First-principles data

Calculations on one additional H atom incorporated in an amorphous Ru50Ta50 matrix (single supercell, lowest-energy position, d(Ta) = 1.95, 1.98, 1.99, 2.03 Å) with r2SCAN (remark: a learned potential made the glass) yield a H Bader charge of -0.67 e, an approximate partial molar volume of hydrogen (per atom) of 2.0 Å3 and a max. host atom displacement (Ta moves most) of 0.07 Å.
With r2SCAN, we obtain for V_O–H complex with a single H in low-density a-InGaZnO4 (density 4.75 g/cm³) (charge: 0, H–Ga bond: 1.62 Å, H–In bond: 2.19 Å, nearest O to H: 2.70 Å) (remark: a learned potential made the glass) a Bader charge on H of -0.41 e.
Calculations on one H atom captured in an O vacancy in a-InGaZnO_x (In:Ga:Zn = 1:1:2) (charge: 0, H–Ga bond: 1.51 Å, H–Zn bond: 2.15 Å, nearest O to H: 2.14 Å) with r2SCAN (remark: a learned potential made the glass) yield a Bader charge on H of -0.38 e.
With r2SCAN, we obtain for interstitial H in amorphous In-Ga-Zn oxide (In:Ga:Zn = 2:1:1) (charge 0, with H bonded to Zn at 1.73 Å, and 2.36 Å from the nearest O) (remark: a learned potential made the glass) a Bader charge on H of -0.21 e.
Calculations on H bound to the Sc vacancy in ScAl (Pm-3m, No. 221) (H coordinated by 2 Al and 3 Sc) with r2SCAN yield a Bader charge on H of -0.99 e and a volume of the H atom's Bader basin of 8.8 Å3.
With r2SCAN, we obtain for one H atom captured in an O vacancy in a-InGaZnO_x (In:Ga:Zn = 1:3:6) (two H–Zn bonds (1.63 Å, 1.69 Å), first O neighbour of H at 2.59 Å, defect in the 0 charge state) (remark: a learned potential made the glass) a Bader charge on H of -0.42 e.
With r2SCAN, we obtain for an O vacancy holding one H in amorphous In-Ga-Zn oxide (In:Ga:Zn = 4:1:1) (charge 0, with H bonded to Zn at 1.75 Å, Ga at 1.80 Å, In at 2.40 Å, and 2.52 Å from the nearest O) (remark: a learned potential made the glass) a Bader charge on H of -0.52 e.
With r2SCAN, we obtain for one H atom captured in an O vacancy in a-InGaZnO_x (In:Ga:Zn = 1:4:1) (two H–Ga bonds (1.62 Å, 1.88 Å), first O neighbour of H at 2.54 Å, defect in the 0 charge state) (remark: a learned potential made the glass) a Bader charge on H of -0.47 e.
With r2SCAN, we obtain for H_O in a-InSiO (In:Si = 5:1) (In-bound H in charge state 0, bond length 1.75 Å, min. H···O separation 2.53 Å) (remark: a learned potential made the glass) a Bader charge on H of -0.40 e.
Calculations on one H atom captured in an O vacancy in a-InGaZnO_x (In:Ga:Zn = 1:3:2) (charge: 0, H–Zn bond: 1.64 Å, H–Ga bond: 1.80 Å, nearest O to H: 2.51 Å) with r2SCAN (remark: a learned potential made the glass) yield a Bader charge on H of -0.46 e.
With r2SCAN, we obtain for H bound to the Ti vacancy in TiAl (P4/mmm, No. 123) (H coordinated by 3 Ti and 2 Al) (remark: run without spin, though r2SCAN would give the crystal moments) a Bader charge on H of -0.97 e and a volume of the H atom's Bader basin of 7.7 Å3.
Calculations on H on an interstitial site at the deformation-type I2 stacking fault on (0001) in CdSe (P63mc, No. 186) (in the q = +1 charge state) with r2SCAN yield a Bader charge on H at the most stable fault site of -0.09 e, a d_NN(H), lowest-energy fault site of 1.469 Å, a Bader charge on H in the bulk-like region far from the fault of -0.09 e and a H nearest-neighbour distance far from the fault plane of 1.469 Å.
Calculations on one H atom captured in an O vacancy in a-InGaZnO_x (In:Ga:Zn = 3:1:2) (charge: 0, H–Ga bond: 1.65 Å, H–In bond: 2.38 Å, nearest O to H: 2.71 Å) with r2SCAN (remark: a learned potential made the glass) yield a Bader charge on H of -0.46 e.
Calculations on H in an interstitial position in Mo3Si (Pm-3n, No. 223) (other low-energy H position, 1 Si + 3 Mo coordination, distance to nearest ideal Si site 1.63 Å) with r2SCAN yield a Bader charge on H of -0.59 e and a volume of the H atom's Bader basin of 3.6 Å3.
Calculations on interstitial H in amorphous Ga-Zn oxide (Ga:Zn = 1:2) (charge 0, with H bonded to Zn at 1.74 Å, Zn at 1.83 Å, Zn at 1.87 Å, and 2.28 Å from the nearest O) with r2SCAN (remark: a learned potential made the glass) yield a Bader charge on H of -0.26 e.
With r2SCAN, we obtain for H bound to the Al vacancy in TiAlN2 (I41/amd, No. 141) (H with 1 NN N, one host atom moved: Ti_Ti → Ti_Al) a Bader charge on H of 0.49 e and a volume of the H atom's Bader basin of 2.2 Å3.